DFT results

| formula | system | theory | remark | Co 2p3/2 core-level binding energy (CLBE, Fermi-level reference, aligned to one measured peak) [eV] |
|---|---|---|---|---|
| clean Co(0001) | surface Co atom (bonded to 9 Co, and to C of the adsorbate; 0.4 Å above the adsorbate-free surface's top heavy atom) beside intact adsorbed 1,3-dimethylimidazol-2-ylidene, adsorption density 1.19 nm⁻² | r²SCAN ΔSCF on r²SCAN+rVV10 geometries | its lab check passed, but had no case like this; its calibration, in a metal, may not carry over; about the mean of a spin-split line | 778.41 |